Simulation summary

Crystal	System	Method	Remark	Average polar displacement of Sr along a [Å]	Average Sr polar off-centering along b [Å]	Average Sr polar off-centering along c [Å]	Ionic polarisation (point-charge model, formal valences) [μC cm⁻²]
cell of 16 SrO formula units in the NaCl structure with 4 Ba substituting for Sr	SQS, no configurational averaging, zero stress, space group: P1, pseudocubic axes: a ≤ b ≤ c	DFT-PBEsol	not checked against measurements; includes local shifts around the defects	0.000	0.001	0.000	0.2